Relaxed structures from a DFT study of Mg on Al's site at the As core of the 90° Shockley partial in AlAs (F-43m)

They can include metastable forms and reference structures, such as a clean host or a free molecule. Learned potentials proposed many of the starting structures, and made any amorphous part.

The defect in the dipole's cell (Al287As288Mg, charge -1), relaxed in r2SCAN:
576
Lattice="19.6482 -19.728 0.0167 22.0094 19.728 -0.0284 0 0 16.0645" pbc="T T T"
As 15.682 -13.553 0.012
Al 18.015 -12.724 0.019
As 10.976 -10.265 0.017
As 17.982 -10.264 0.014
Al 20.327 -9.468 0.005
As 20.338 -6.992 0.014
As 27.231 -7.004 0.003
Al 15.728 -6.153 0.008
Al 22.656 -6.171 0.011
Al 29.536 -6.221 0.022
Al 8.614 -6.125 0.018
As 29.605 -3.75 0.018
As 8.52 -3.669 0.018
As 22.792 -3.7 0.002
Al 3.815 -2.862 0.01
Al 1.1 0.42 0.013
Al 7.932 0.401 0.039
As 35.473 2.834 0.01
As 21.198 2.881 -0.007
Al 23.525 3.716 -0.007
Al 37.802 3.716 -0.012
Al 16.688 3.76 -0.001
As 30.649 6.118 0.038
As 16.755 6.202 0.007
As 23.636 6.175 -0.001
Al 19.05 7.004 0.001
Al 25.965 6.991 0.005
Al 32.987 6.976 0.003
As 12.157 9.42 -0.009
As 19.068 9.456 0.007
As 25.998 9.454 0.001
Al 14.457 10.215 0.029
Al 21.367 10.285 -0.003
Al 28.326 10.282 0.012
As 21.324 12.745 -0.007
As 28.3 12.746 -0.005
Al 16.719 13.482 -0.002
Al 23.631 13.57 -0.011
As 23.512 16.028 -0.024
Al 18.883 16.831 -0.023
As 3.436 -0.418 0.071
Al 30.633 3.636 0.099
As 14.43 12.663 0.075
Al 31.919 -3.022 0.23
Al 13.981 0.613 0.25
As 32.476 -0.613 0.744
Al 11.655 0.604 1.361
As 34.777 -0.62 1.748
As 21.494 -10.31 1.942
As 12.264 -3.578 1.858
As 28.852 -0.475 1.943
Al 24.374 0.431 1.934
As 10.97 2.93 1.921
As 16.976 -16.843 2.014
Al 19.292 -16 2.018
As 19.177 -13.55 2.023
As 26.063 -13.526 1.992
Al 14.476 -12.758 2.022
Al 21.501 -12.727 1.991
As 14.448 -10.278 2
As 28.339 -10.279 1.998
Al 16.794 -9.464 2.031
Al 23.752 -9.469 1.989
Al 30.65 -9.529 2.01
Al 9.827 -9.398 2.034
As 30.642 -7.092 2.016
As 16.867 -6.983 2.021
As 23.785 -6.999 2.016
As 9.844 -6.906 2.023
Al 26.086 -6.194 2.007
Al 12.199 -6.063 1.954
Al 19.208 -6.135 2.031
As 5.032 -3.67 2.026
As 19.325 -3.668 2.003
As 26.198 -3.726 2.002
Al 35.149 -3.051 2.017
Al 21.67 -2.856 2.005
Al 28.5 -2.938 2.017
Al 14.711 -2.819 1.987
As 22.026 -0.402 1.984
Al 17.55 0.413 2.031
Al 39.32 0.437 1.969
As 4.226 2.866 2
As 17.77 2.875 2.006
As 24.696 2.881 1.991
Al 34.194 3.589 2.02
Al 20.071 3.708 2.008
Al 27.061 3.684 2.002
Al 6.488 3.756 1.962
Al 13.236 3.793 1.971
As 34.143 6.083 2.001
As 13.296 6.229 2.006
As 20.179 6.167 2.009
As 27.141 6.153 2.009
Al 8.71 7.008 1.957
Al 15.603 6.987 2.015
Al 22.487 7.002 2.009
As 15.613 9.432 2.033
As 22.522 9.464 2.008
As 29.512 9.45 2.021
Al 17.907 10.253 2.016
Al 24.839 10.292 2.008
As 17.867 12.707 2.016
As 24.811 12.756 2.001
Al 20.156 13.549 2.002
Al 27.133 13.595 2.005
As 20.037 16.007 1.987
Al 22.325 16.852 1.983
As 21.987 19.304 1.985
Al 32.931 -6.311 2.124
Al 7.36 -2.792 2.06
As 15.277 -0.421 2.063
Al 4.644 0.425 2.055
Al 29.486 6.965 2.05
As 7.023 -0.345 2.179
As 31.762 2.782 2.154
As 32.89 -3.874 2.266
Al 31.08 0.412 2.477
As 11.799 -0.389 3.676
Al 11.209 -2.762 3.928
As 38.113 -0.424 3.918
Al 27.707 0.42 3.898
Al 35.733 0.412 3.887
Al 9.864 3.782 3.949
As 20.442 -16.849 4.023
Al 22.744 -16.013 4.026
As 15.657 -13.59 4.023
As 22.623 -13.565 4.022
Al 17.976 -12.73 4.022
Al 24.918 -12.738 4.015
As 10.985 -10.274 4.035
As 17.881 -10.312 4.02
As 24.878 -10.288 4.016
Mg 20.292 -9.454 4.02
Al 27.177 -9.502 4.008
Al 13.315 -9.404 4.014
As 27.183 -7.058 4.015
As 13.343 -6.912 3.993
As 20.353 -6.896 4.016
Al 29.494 -6.346 4.023
Al 15.712 -6.131 4.026
Al 22.645 -6.137 4.014
Al 8.688 -6.007 4.034
As 29.492 -3.923 4.008
As 36.283 -3.774 4.049
As 15.809 -3.658 4.036
As 22.804 -3.677 4.01
As 8.717 -3.491 4.038
Al 3.794 -2.871 4.024
Al 25.112 -2.867 4.005
Al 18.193 -2.847 4.023
As 3.441 -0.422 4.016
As 25.409 -0.412 3.977
Al 1.123 0.429 3.998
Al 14.097 0.389 4.037
Al 20.923 0.425 4.027
As 28.215 2.844 4.033
As 35.439 2.849 4.008
As 14.327 2.864 3.964
As 21.212 2.88 4.012
As 7.564 3.012 3.997
Al 16.623 3.688 4.006
Al 23.539 3.713 4.004
Al 37.783 3.691 3.986
As 16.723 6.149 4.02
As 9.856 6.228 3.959
As 23.65 6.178 4.011
Al 12.153 7.012 4.008
Al 19.024 6.973 4.016
Al 25.978 7.004 4.014
Al 32.99 6.964 4.019
As 19.054 9.431 4.019
As 12.151 9.45 4.017
As 26.022 9.476 4.012
Al 14.463 10.205 4.047
Al 21.355 10.27 4.015
Al 28.354 10.323 4.021
As 21.315 12.73 4.009
As 28.362 12.809 4.008
Al 16.72 13.497 4.033
Al 23.621 13.56 4.005
As 23.497 16.017 3.993
Al 18.879 16.852 3.986
As 18.582 -0.401 4.079
As 30.646 6.111 4.082
As 14.447 12.642 4.091
Al 30.622 3.63 4.15
Al 31.701 -3.047 4.269
Al 8.047 0.613 4.271
As 31.19 -0.627 4.803
Al 10.369 0.6 5.381
As 28.878 -0.621 5.78
As 34.805 -0.485 5.93
Al 39.301 0.425 5.936
As 10.981 2.934 5.935
As 16.957 -16.853 6.023
Al 19.28 -16.012 6.029
As 19.169 -13.559 6.026
As 26.06 -13.526 6.036
Al 14.51 -12.72 6.028
As 14.464 -10.251 6.033
As 28.34 -10.278 6.016
Al 16.807 -9.456 6.011
Al 23.745 -9.478 6.044
Al 30.646 -9.508 6.043
Al 9.828 -9.402 6.042
As 16.88 -6.984 6.019
As 23.77 -7.012 6.018
As 9.843 -6.91 6.038
Al 26.072 -6.223 6.024
Al 12.196 -6.064 6.021
Al 19.218 -6.135 6.006
As 26.159 -3.766 6.021
As 5.009 -3.701 6.023
As 19.334 -3.674 6.035
As 12.254 -3.575 6.022
Al 28.464 -3.043 6.006
Al 21.677 -2.861 6.019
Al 35.124 -2.948 6.039
Al 7.324 -2.808 6.029
As 22.041 -0.41 6.029
Al 24.357 0.442 6.005
As 4.216 2.872 6.023
As 17.746 2.871 6.02
As 24.681 2.892 6.02
Al 13.267 3.724 5.98
Al 20.061 3.696 6.016
Al 27.032 3.707 6.019
Al 6.488 3.755 6.03
As 13.291 6.177 6.001
As 20.173 6.16 6.022
As 27.132 6.17 6.029
As 34.191 6.161 6.027
Al 8.712 7.004 5.98
Al 15.592 6.97 6.03
Al 22.484 6.991 6.018
As 22.518 9.453 6.021
As 29.507 9.465 6.036
Al 17.907 10.237 6.028
Al 24.835 10.279 6.019
As 17.876 12.689 6.028
As 24.801 12.74 6.012
Al 20.158 13.554 6.015
Al 27.122 13.573 6.01
As 20.037 16.017 5.997
Al 22.327 16.859 5.998
As 22.003 19.316 5.972
Al 21.495 -12.738 6.055
As 21.486 -10.32 6.101
As 30.64 -7.068 6.053
Al 32.94 -6.303 6.11
Al 14.672 -2.797 6.061
As 6.749 -0.411 6.102
Al 4.476 0.414 6.061
Al 17.382 0.422 6.073
Al 34.271 3.698 6.052
Al 29.474 6.987 6.066
As 15.61 9.419 6.052
As 32.908 -3.862 6.198
As 14.998 -0.348 6.185
As 31.94 2.833 6.175
Al 32.593 0.455 6.489
As 10.223 -0.408 7.681
Al 10.842 -2.787 7.935
Al 27.94 0.419 7.915
Al 35.962 0.401 7.888
As 20.432 -16.855 8.039
As 15.682 -13.553 8.04
Al 18.015 -12.724 8.034
Al 24.923 -12.703 8.036
As 17.982 -10.264 8.032
As 24.923 -10.253 8.044
Al 20.326 -9.467 8.04
Al 27.222 -9.462 8.033
Al 13.312 -9.427 8.038
As 13.369 -6.953 8.01
As 20.338 -6.992 8.029
As 27.231 -7.004 8.033
Al 15.728 -6.153 8.023
Al 22.656 -6.171 8.026
Al 8.614 -6.125 8.049
As 36.277 -3.798 8.026
As 8.52 -3.669 8.049
As 15.854 -3.692 8.029
As 22.792 -3.7 8.03
Al 3.815 -2.862 8.041
Al 18.21 -2.852 8.04
Al 25.112 -2.87 8.022
As 18.583 -0.41 8.033
As 25.561 -0.42 7.953
As 38.264 -0.433 7.975
Al 1.1 0.42 8.045
Al 20.903 0.428 8.016
As 35.473 2.834 8.041
As 7.629 2.875 8.009
As 21.198 2.881 8.029
As 28.242 2.86 8.006
As 14.406 3.014 8.015
Al 23.526 3.717 8.027
Al 37.802 3.716 8.016
Al 9.884 3.764 7.95
Al 16.688 3.76 8.031
As 9.855 6.207 7.981
As 16.755 6.202 8.038
As 23.636 6.175 8.032
Al 12.16 6.979 8.01
Al 19.05 7.004 8.033
Al 25.965 6.991 8.038
Al 32.987 6.975 8.037
As 12.157 9.42 8.02
As 19.068 9.456 8.038
As 25.998 9.454 8.033
Al 21.367 10.285 8.029
Al 28.326 10.282 8.045
As 21.324 12.745 8.025
As 28.3 12.746 8.027
Al 16.719 13.482 8.03
Al 23.631 13.57 8.021
As 23.512 16.028 8.008
Al 18.883 16.831 8.01
Al 22.74 -16.036 8.052
As 22.643 -13.588 8.053
As 10.976 -10.265 8.06
Al 29.536 -6.22 8.055
As 29.605 -3.75 8.051
As 3.436 -0.418 8.103
Al 7.932 0.401 8.069
Al 30.633 3.636 8.133
As 30.649 6.117 8.073
Al 14.457 10.215 8.06
As 14.43 12.663 8.106
Al 31.92 -3.021 8.264
Al 13.981 0.613 8.281
As 32.476 -0.612 8.778
Al 11.655 0.603 9.39
As 34.778 -0.616 9.784
As 12.261 -3.576 9.891
As 16.978 -16.839 10.044
Al 19.296 -16.008 10.048
As 19.177 -13.554 10.046
As 26.072 -13.531 10.024
Al 14.484 -12.755 10.05
Al 21.494 -12.737 10.047
As 14.476 -10.275 10.046
As 28.352 -10.281 10.035
Al 23.762 -9.457 10.044
Al 30.66 -9.528 10.044
Al 16.821 -9.45 10.04
As 30.645 -7.092 10.048
As 23.787 -6.995 10.039
Al 19.202 -6.165 10.037
Al 26.094 -6.193 10.038
Al 12.197 -6.06 9.984
As 26.195 -3.726 10.032
Al 21.671 -2.864 10.034
Al 28.499 -2.937 10.049
Al 14.707 -2.818 10.018
As 28.851 -0.476 9.975
As 22.025 -0.41 10.019
Al 24.373 0.426 9.967
Al 39.321 0.438 10.001
As 4.233 2.856 10.036
As 10.972 2.929 9.951
As 17.768 2.879 10.041
As 24.695 2.878 10.025
Al 20.07 3.709 10.042
Al 27.06 3.682 10.035
Al 6.493 3.75 9.996
Al 13.236 3.793 10.002
As 34.15 6.087 10.035
As 13.298 6.23 10.036
As 20.179 6.168 10.042
As 27.14 6.151 10.042
Al 8.718 7.005 9.991
Al 15.604 6.989 10.046
Al 22.486 7.002 10.041
As 22.521 9.464 10.04
Al 17.909 10.254 10.047
Al 24.837 10.292 10.04
As 17.868 12.708 10.049
As 24.81 12.756 10.033
Al 20.157 13.55 10.034
Al 27.133 13.594 10.036
As 20.037 16.008 10.019
Al 22.325 16.852 10.015
As 21.988 19.305 10.017
As 21.455 -10.279 10.059
Al 9.823 -9.397 10.07
As 16.859 -6.978 10.051
As 9.842 -6.905 10.056
As 5.031 -3.671 10.057
As 19.332 -3.696 10.05
Al 35.149 -3.047 10.051
Al 7.36 -2.794 10.091
As 15.275 -0.42 10.096
Al 4.647 0.416 10.088
Al 17.547 0.418 10.069
Al 34.199 3.592 10.053
Al 29.485 6.965 10.084
As 15.615 9.433 10.063
As 29.509 9.45 10.056
Al 32.933 -6.31 10.156
As 7.026 -0.348 10.21
As 31.765 2.783 10.188
As 32.892 -3.872 10.299
Al 31.079 0.413 10.51
As 11.797 -0.389 11.707
Al 27.702 0.414 11.931
Al 35.739 0.422 11.92
Al 24.933 -12.747 12.047
As 24.892 -10.295 12.048
Al 27.193 -9.501 12.041
Al 13.321 -9.4 12.047
As 27.186 -7.059 12.047
As 20.341 -6.993 12.049
As 13.34 -6.91 12.026
Al 22.659 -6.171 12.047
As 29.492 -3.923 12.041
As 22.786 -3.706 12.043
Al 25.102 -2.885 12.038
Al 11.206 -2.761 11.96
As 3.441 -0.428 12.048
As 25.403 -0.425 12.009
As 38.115 -0.421 11.951
Al 1.124 0.425 12.03
As 14.326 2.865 11.996
As 21.211 2.877 12.044
As 35.453 2.863 12.041
As 7.57 3.007 12.029
Al 16.62 3.693 12.039
Al 23.538 3.711 12.036
Al 37.799 3.708 12.019
Al 9.87 3.779 11.982
As 9.864 6.225 11.992
As 23.648 6.176 12.043
Al 12.159 7.012 12.04
Al 19.024 6.975 12.048
Al 25.976 7.003 12.046
As 12.161 9.45 12.049
As 26.019 9.475 12.045
Al 21.354 10.271 12.047
As 21.315 12.73 12.042
As 28.36 12.809 12.04
Al 23.621 13.559 12.038
As 23.496 16.015 12.025
Al 18.881 16.854 12.018
As 20.444 -16.851 12.055
Al 22.75 -16.027 12.059
As 15.681 -13.56 12.055
As 22.635 -13.574 12.054
Al 18.014 -12.734 12.054
As 10.991 -10.272 12.067
As 17.98 -10.274 12.052
Al 20.308 -9.457 12.051
Al 29.499 -6.345 12.056
Al 15.706 -6.126 12.058
Al 8.686 -6.006 12.066
As 36.284 -3.772 12.081
As 15.805 -3.656 12.068
As 8.716 -3.492 12.071
Al 3.794 -2.876 12.057
Al 18.19 -2.853 12.055
As 18.581 -0.407 12.112
Al 14.094 0.391 12.069
Al 20.922 0.421 12.059
As 28.213 2.839 12.065
As 30.648 6.112 12.114
As 16.721 6.152 12.053
Al 32.993 6.965 12.051
As 19.054 9.432 12.051
Al 14.47 10.207 12.079
Al 28.349 10.323 12.053
As 14.45 12.643 12.123
Al 16.722 13.499 12.065
Al 30.621 3.63 12.183
Al 31.701 -3.046 12.302
Al 8.049 0.608 12.304
As 31.189 -0.626 12.835
Al 10.371 0.599 13.417
As 28.876 -0.621 13.812
As 21.446 -10.286 14.045
As 28.354 -10.281 14.044
Al 28.463 -3.043 14.038
As 34.807 -0.48 13.959
Al 24.356 0.438 14.036
Al 39.302 0.427 13.969
As 10.982 2.933 13.97
As 17.744 2.874 14.049
Al 13.268 3.724 14.014
Al 20.06 3.697 14.047
As 13.293 6.177 14.035
Al 8.72 7 14.01
As 24.8 12.74 14.044
Al 20.158 13.555 14.048
Al 27.121 13.572 14.043
As 20.038 16.017 14.029
Al 22.327 16.859 14.031
As 22.003 19.316 14.005
As 16.959 -16.848 14.058
Al 19.284 -16.019 14.064
As 19.168 -13.562 14.067
As 26.069 -13.531 14.068
Al 14.518 -12.717 14.066
Al 21.488 -12.745 14.063
As 14.492 -10.248 14.051
Al 23.753 -9.467 14.055
Al 30.656 -9.508 14.073
Al 9.824 -9.401 14.071
Al 16.835 -9.442 14.067
As 30.643 -7.067 14.085
As 16.872 -6.977 14.055
As 23.772 -7.009 14.06
As 9.842 -6.909 14.07
Al 32.942 -6.302 14.143
Al 19.211 -6.165 14.066
Al 26.08 -6.223 14.058
Al 12.194 -6.061 14.055
As 26.156 -3.766 14.055
As 5.008 -3.702 14.057
As 19.341 -3.701 14.052
As 12.251 -3.573 14.054
Al 21.678 -2.87 14.056
Al 35.125 -2.944 14.07
Al 7.325 -2.811 14.062
Al 14.668 -2.796 14.095
As 6.752 -0.415 14.136
As 22.041 -0.418 14.059
Al 4.478 0.406 14.093
Al 17.378 0.426 14.1
As 4.224 2.861 14.052
As 24.68 2.888 14.051
Al 6.493 3.75 14.061
Al 27.031 3.705 14.051
Al 34.276 3.702 14.084
As 20.172 6.16 14.054
As 27.131 6.169 14.06
As 34.198 6.165 14.058
Al 15.593 6.972 14.063
Al 22.483 6.991 14.05
Al 29.473 6.987 14.097
As 15.612 9.42 14.086
As 22.517 9.453 14.053
As 29.505 9.465 14.066
Al 17.909 10.238 14.061
Al 24.834 10.279 14.052
As 17.877 12.689 14.061
As 32.909 -3.86 14.229
As 14.995 -0.347 14.216
As 31.943 2.836 14.206
Al 32.594 0.456 14.521
As 10.223 -0.408 15.716
Al 27.94 0.419 15.948
Al 35.962 0.401 15.92
Al 27.222 -9.462 16.049
As 13.369 -6.953 16.039
Al 10.842 -2.787 15.97
As 25.561 -0.42 15.986
As 38.264 -0.433 16.006
Al 20.902 0.428 16.044
As 7.63 2.875 16.044
As 28.242 2.86 16.037
As 14.406 3.014 16.049
Al 9.884 3.764 15.984
As 9.855 6.207 16.016
Al 12.16 6.979 16.044
As 20.433 -16.855 16.075
Al 22.74 -16.035 16.068
As 22.643 -13.587 16.059
Al 24.923 -12.703 16.06
As 24.924 -10.253 16.053
Al 13.312 -9.427 16.058
As 36.277 -3.798 16.057
As 15.854 -3.691 16.058
Al 18.21 -2.853 16.057
Al 25.112 -2.87 16.059
As 18.583 -0.41 16.052
